Computed values

We ran HSE06+BSE on monoclinic InAlCl6 (C2) and found that its binding energy of the first direct exciton is 1.310 eV, its lowest dipole-allowed exciton energy is 4.274 eV and its refractive index n at 589 nm with electron-hole interaction is 1.943.

We ran HSE06 on rhombohedral PbZn4SSe4 (R3m) and found that its calculated E_gap is 1.2 eV.